| Crystal | Space group | Method | Result |
|---|---|---|---|
| lithium trisilicate | Cmc21 | DFT (r2SCAN) | E_f -2.9 eV per atom |
| platinum monosulfide | P42/mmc | r²SCAN with the gap of HSE06, with independent particles | Im(ñ) of the film at 248 nm 2.31; real part of the film's complex refractive index at 248 nm 2.50 |